formula  symmetry  functional  remark  formation enthalpy [eV/atom]
Pd2Te  I4/mmm, tetragonal  rev-vdW-DF2  doubtful: it includes the strain energy of another functional's geometry  -0.24
Ti2Ru3Ni2Al3  C2/m  r2SCAN meta-GGA  -  -0.75
RhIr2Cr  I4/mmm, tetragonal  DFT (PBEsol)  -  -0.13
ZrPtAl  P-62m  PET-OMAD-S (machine-learned potential)  -  -1.05
CoIr3Si2  Pmc2_1, orthorhombic  SevenNet-l3i5 (machine-learned potential)  -  -0.49
Ag2AlBO4  I-4  MACE-MPA-0 (machine-learned potential)  -  -1.79
La4Se3S5  P1  MS1  doubtful: it includes the strain energy of another functional's geometry  -1.93
Al4AgCuNi6  I4/mmm, tetragonal  PET-OMat-S (machine-learned potential)  -  -0.40
PdCoP  P4/nmm, tetragonal  r2SCAN meta-GGA  -  -0.56
MoHfS2TeSe  Imm2, orthorhombic  PET-MAD-S 1.6 (machine-learned potential)  -  -1.01
Zn9Mg2Ca  C2/m, monoclinic  DFT (PBEsol)  doubtful: it relaxed to a cell whose proportions differ from the given one's by over 8%  -0.20
RhZn  Pm-3m  BLYP  doubtful: it includes the strain energy of another functional's geometry  -0.34
Ni3Co3W2  R32, rhombohedral  DFT (PBEsol)  -  -0.05
ZrKTe2  R3m, rhombohedral  HSE06 hybrid DFT  doubtful: it includes the strain energy of another functional's geometry  -1.11
Cu3ZnMnZr  R3m, rhombohedral  r2SCAN meta-GGA  -  -0.19
HgAg2GeTe3S  P1, triclinic  DFT-LDA  doubtful: it includes the strain energy of another functional's geometry  -0.07